compound, space group, measured, functional, result
LiSmO2, "P2_1/c, monoclinic", "density = 6.64 g/cm³ (δ, powder, from unit cell)", DFT-r2SCAN, shear modulus G 67.9 GPa; modulus of elasticity 172 GPa; Poisson's ratio (μ) 0.26; volumetric mass density 6.66 g/cm3; bulk modulus (K) 115 GPa; universal anisotropy index (5G_V/GR + KV/KR − 6) 0.78
C14 Laves phase KAg2, -, -, DFT-r2SCAN, real part ε1 of the complex permittivity for 633 nm light -4.6; imaginary permittivity ε″ at 633 nm 14
CrMnFeGa, "I-4m2, tetragonal", -, DFT-r2SCAN, optical absorption per unit volume of a small spherical particle in water between 400 and 700 nm 14 μm²/μm³; optical absorption per unit volume of a small spherical particle in water between 700 and 1350 nm 4.0 μm²/μm³
NiSb3(PO4)6, R3, -, r2SCAN+U, DOS effective mass md* of the conduction band 9.5 m₀; conduction band effective density of states Nc at room temperature 7.4e+20 cm⁻³; energy of the next same-spin conduction band above the lowest conduction band 1.69 eV; energy offset to the CBM of the other spin channel 2.68 eV; hole mass 24 m₀; effective hole mass for density of states calculations 18 m₀
Pd2CuBi, "P4/mmm, tetragonal", -, DFT-r2SCAN, imaginary part of the interband dielectric function at 3 eV 11; imaginary part of the interband dielectric function at 5 eV 7.4
YPdGe, "Imm2, orthorhombic", -, DFT-r2SCAN, worst-axis resistivity scaling figure of merit ρ0 × λ 50.8 ×10⁻¹⁶ Ω m²
TaFeAs, "Pnma, orthorhombic", -, DFT-r2SCAN, N_5d(EF) of Ta in states/(eV·Ta atom) 0.62; N_3d(EF) of Fe in states/(eV·Fe atom) 0.88; N_4s(EF) of As in states/(eV·As atom) 0.008; N_4p(EF) of As in states/(eV·As atom) 0.046
CaLa2Ir, "R-3m, rhombohedral", -, DFT-r2SCAN, imaginary part of the interband dielectric function at 3 eV 7.1; imaginary part of the interband dielectric function at 5 eV 5.7